## molybdenum (Im-3m), freestanding 0.89-nm-thick (110)-oriented thin film, 4 monolayers, 300 K, transport along [001]
PBEsol + non-self-consistent spin-orbit coupling on rescaled r2SCAN geometries results
remark: not checked against measurements
ballistic conductance per width: 19.8 G₀/nm
ballistic conductance per cross-sectional area: 1.73 ×10¹⁵ S/m²
ratio to the bulk's ballistic conductance per area: 1.34
ratio to the bulk's conductivity (at the same constant relaxation time): 1.11

## titanium monosilicide (Pnma), freestanding 0.18-nm-thick (010)-oriented thin film, conduction along [001] at 300 K, thickness of 1 atomic plane
PBEsol on rescaled r2SCAN geometries results
remark: not checked against measurements; partly reconstructed from the ideal cut; functionals differ widely on its moments; gapped, so only thermal carriers conduct and the value is very unsure
ballistic conductance per width: 0.0413 G₀/nm
ballistic conductance per cross-sectional area: 0.0177 ×10¹⁵ S/m²
ratio to the bulk's ballistic conductance per area: 0.0722
ratio to the bulk's conductivity (at the same constant relaxation time): 0.0427

## titanium disilicide (Fddd), freestanding 0.21-nm-thick (001)-oriented thin film, 1 atomic layer thick, T = 300 K, transport along [100], axes chosen so that a < b < c
PBEsol on rescaled r2SCAN geometries results
remark: not checked against measurements
ballistic conductance per width: 4.36 G₀/nm
ballistic conductance per cross-sectional area: 1.59 ×10¹⁵ S/m²
ratio to the bulk's ballistic conductance per area: 2.37
ratio to the bulk's conductivity (at the same constant relaxation time): 2.53
share of the ballistic conductance in the majority spin channel: 47 %

## niobium disilicide (P6222), freestanding 0.37-nm-thick (10-10)-oriented thin film, 5 atomic planes thick, silicon outermost on each side, initially 0.66 Å from the silicon plane beneath, conduction along [0001] at 300 K
PBEsol on rescaled r2SCAN geometries results
remark: not checked against measurements
ballistic conductance per width (Fermi level shifted by -0.2 eV): 2.15 G₀/nm
ballistic conductance per width (Fermi level shifted by -0.1 eV): 1.90 G₀/nm
ballistic conductance per width (Fermi level shifted by +0.1 eV): 2.14 G₀/nm
ballistic conductance per width (Fermi level shifted by +0.2 eV): 2.94 G₀/nm

## Ru (P63/mmc), free-standing 1.71 nm thick (0001) film, 8 atomic layers, with 7.9 N atoms/nm² adsorbed in an ordered layer on the top face, 300 K, current along [1-100]
PBEsol on rescaled r2SCAN geometries results
remark: not checked against measurements
ballistic conductance per width: 28.8 G₀/nm
ballistic conductance per cross-sectional area: 1.32 ×10¹⁵ S/m²
ratio to the bulk's ballistic conductance per area: 0.928
ratio to the bulk's conductivity (at the same constant relaxation time): 0.650
ratio to the clean film's ballistic conductance (along the same crystal direction): 0.862

## niobium (Im-3m), freestanding 0.94-nm-thick (110)-oriented thin film, 4 monolayers, 300 K, transport along [001]
PBEsol on rescaled r2SCAN geometries results
remark: not checked against measurements
ballistic conductance per width (Fermi level shifted by -0.2 eV): 21.4 G₀/nm
ballistic conductance per width (Fermi level shifted by -0.1 eV): 21.3 G₀/nm
ballistic conductance per width (Fermi level shifted by +0.1 eV): 19.1 G₀/nm
ballistic conductance per width (Fermi level shifted by +0.2 eV): 17.8 G₀/nm

## tungsten (Im-3m), freestanding 1.19-nm-thick (111)-oriented thin film, 13 monolayers, 300 K, transport along [10-1]
DFT-r2SCAN results
remark: not checked against measurements
ballistic conductance per width: 7.52 G₀/nm
ballistic conductance per cross-sectional area: 0.489 ×10¹⁵ S/m²
ratio to the bulk's ballistic conductance per area: 0.618
ratio to the bulk's conductivity (at the same constant relaxation time): 0.254

## copper (Fm-3m), freestanding 0.41-nm-thick (111)-oriented thin film, 2 monolayers, 300 K, transport along [10-1]
PBEsol on rescaled r2SCAN geometries results
remark: not checked against measurements
ballistic conductance per width: 7.00 G₀/nm
ballistic conductance per cross-sectional area: 1.32 ×10¹⁵ S/m²
ratio to the bulk's ballistic conductance per area: 1.11
ratio to the bulk's conductivity (at the same constant relaxation time): 1.08